Compound, Space group, Case, Theory, Energy relative to the unstrained cell [meV/atom], "Mean in-plane stress, positive in tension [GPa]"
Ge2Si3, R3m, +1% biaxial strain in the (0001) plane, Tersoff (force field), 2.632, 1.974